Computed values

At the r2SCAN level, an interstitial C atom in gallium arsenide (GaAs) (charge +1, C2v symmetry, local vibrational mode: the highest of 2, mainly a stretch of Ga-C) shows a fraction of the mode's kinetic energy localized on the defect's C atom of 0.90, a fraction of the mode's kinetic energy on a Ga atom 1.89 Å from the defect's C atom of 0.09 and a vibration angle of the defect's C atom from a ⟨100⟩ direction of 3 deg.
According to r2SCAN, C on a lattice site paired with an interstitial H atom in germanium (Ge) (at the measured lattice, charge 0, C3v symmetry, local vibrational mode: the highest of 4, mainly a stretch of C-H) has a fraction of the mode's kinetic energy localized on the defect's H atom of 0.92, a fraction of the mode's kinetic energy localized on the defect's C atom of 0.08 and a vibration angle of the defect's H atom from a ⟨111⟩ direction of 0 deg.
At the r2SCAN level, an Al-for-La substitution paired with a Hf-for-La substitution in A-lanthanum oxide (charge -1, C1 symmetry, local vibrational mode: the highest of 4 found about its light atoms, mainly a stretch of O-Al) shows a mode kinetic energy fraction on O at 1.77 Å from the defect's Al of 0.55, a fraction of the mode's kinetic energy localized on the defect's Al atom of 0.37, a mode kinetic energy fraction on O at 1.83 Å from the defect's Al of 0.03, a mode kinetic energy fraction on O at 1.78 Å from the defect's Al of 0.03 and a polar angle θ of the displacement relative to c (defect Al) of 87 deg.
According to r2SCAN, B on Ga's site next to O on N's site in wurtzite GaN in P63mc (charge +1, Cs symmetry, local vibrational mode: the 5th highest of 10, mostly of atoms other than the defect's B and O, in a phonon gap) has a mode kinetic energy fraction on N at 1.54 Å from the defect's B of 0.47, a fraction of the mode's kinetic energy on an N atom 1.53 Å from the defect's B (larger fraction of 2 such atoms) of 0.25, a fractional contribution to the mode's kinetic energy from the smaller contributor of 2 nitrogen atoms 1.53 Å from the defect's boron of 0.09 and a fraction of the mode's kinetic energy localized on the defect's O atom of 0.03.